{"formula": "tetragonal BaUO3Br", "sg": "I4mm", "xc": "r2SCAN+rVV10", "remark": "the magnetic order is undecided", "net magnetic moment μ [μ_B/atom]": 0.2}